* L21 MgNi₂Sn: HSE06 formation energy -0.3 eV per atom
* Tm₂Re₃Si₄ (No. 14): r2SCAN formation energy -0.6 eV per atom